DFT results

Formula; Space group; Case; Method; Remark; Result
AgCu; R-3m; -; MACE-MPA-0 (machine-learned potential); -; lowest Γ-point phonon frequency excluding acoustic modes (imaginary reported as negative) 89.19 cm^-1
Ga7P2As4Sb; R3m; at 4 GPa; r2SCAN; -; "lattice parameter a 3.944 Å; c-axis lattice parameter 67.78 Å; ρ_calc 5.301 g/cm³; mean NN distance 2.390 Å; mean Ga-site bond distance (CN = 4) 2.418 Å"
Ag4Al; R-3m; -; MACE-MPA-0 (machine-learned potential); -; average volume per atom 17.5 Å^3/atom
IrCu4; Immm; -; PBEsol; -; density of states N(E) averaged over approximately EF ± 0.2 eV 0.594 states/eV per atom
CsScZnF6; P312; -; SevenNet-0 (machine-learned potential); -; lowest Γ-point phonon frequency excluding acoustic modes (imaginary reported as negative) 52.68 cm^-1
Co2Pd; P-3m1; -; PBEsol; -; "density of states N(E) averaged over approximately EF ± 0.2 eV 0.843 states/eV per atom; average vF 3.817 10⁵ m/s; spin polarization P close to the Fermi level -60.22 %; highest spin magnetic moment among all atomic sites 1.751 μB"
Mn2Pt3Al; P4mm; -; LDA; -; "density of states N(E) averaged over approximately EF ± 0.2 eV 0.643 states/eV per atom; spin polarization P close to the Fermi level 18.46 %; highest spin magnetic moment among all atomic sites 3.363 μB"
BaCaRuAlO6; F-43m; -; PBEsol; not the ground state; "elastic modulus C44 111.8 GPa; highest spin magnetic moment among all atomic sites 1.366 μB; ν_VRH 0.258; longitudinal sound velocity vl (polycrystalline) 7.310 km/s; shear sound speed (polycrystalline) 4.172 km/s; θD from elastic constants 612.2 K"
VW4S9Te; R3m; -; r²SCAN+D3(BJ); -; net magnetization 0.06 μB/atom
Nb2Ru3IrCo2; Pmm2; -; LDA; -; density of states N(E) averaged over approximately EF ± 0.2 eV 1.010 states/eV per atom
platinum monoboride; I4/mmm; +3.6% shear strain between [110] and [001]; r2SCAN; -; "mean NN distance 1.934 Å; minimum distance from B to its nearest neighbors 1.708 Å; distance from B to its farthest first-shell neighbor 1.708 Å"
ordered Ta0.25Nb0.75Pt2; Immm; -; LAK; doubtful: it includes the strain energy of another functional's geometry; E_form -0.76 eV/atom